Calculated properties

Crystal & Theory & Remark & Result \\
\hline
decomposition of surface-bound cyclo[C(C(C)(CH2))CHCHC(CH2)CHCH] to adsorbed cyclo[C(C(C)(CH))CHCHC(CH2)CHCH] and adsorbed H over Ru(0001) & harmonic transition-state theory on rev-vdW-DF2 & this method missed its lab check on barriers & log10(kf/s⁻¹) at 200 °C 7.1; log10(kf/s⁻¹) at 300 °C 8.2; log10(kf/s⁻¹) at 400 °C 9.0; log10 of the reverse reaction rate per site in s⁻¹ at unit coverages and 300 °C 8.2 \\
surface reaction AlH2I_ads → AlHI_ads + H_ads on single-crystal Mo(110) & harmonic transition-state theory on r2SCAN+rVV10//rev-vdW-DF2 & the same calculation in rev-vdW-DF2 missed its lab check on barriers; a bond is so stretched that an adsorbate may be little more than its pieces & log10(kf/s⁻¹) at 200 °C 13.0; log10(kf/s⁻¹) at 300 °C 13.1; log10(kf/s⁻¹) at 400 °C 13.1 \\